We ran r²SCAN on Li2Mg2PdAuGa2 [#115] and found that its gallium 4p occupation number per atom is 3.1 and its occupied Ga 4p band centre relative to E_F is -2.72 eV.
We ran r²SCAN on CoSc6Se5 [#12] and found that its cobalt 3d occupation number per atom is 7.9, its occupied Co 3d band centre relative to E_F is -1.98 eV, its scandium 3d occupation number per atom is 1.9, its occupied Sc 3d band centre relative to E_F is -2.60 eV, its selenium 4p occupation number per atom is 4.8 and its occupied Se 4p band centre relative to E_F is -4.48 eV.
We ran r²SCAN on VCuGe2 [#129] and found that its vanadium 3d occupation number per atom is 4.1, its occupied V 3d band centre relative to E_F is -1.85 eV, its copper 3d occupation number per atom is 9.7, its occupied Cu 3d band centre relative to E_F is -3.74 eV, its germanium 4s occupation number per atom is 1.4 and its occupied Ge 4s band centre relative to E_F is -9.33 eV.
We ran r²SCAN on Ti5CoSb2 [#140] and found that its titanium 3d occupation number per atom is 3.0, its occupied Ti 3d band centre relative to E_F is -1.55 eV, its cobalt 3d occupation number per atom is 7.8, its occupied Co 3d band centre relative to E_F is -2.18 eV, its antimony 5s occupation number per atom is 1.5 and its occupied Sb 5s band centre relative to E_F is -10.46 eV.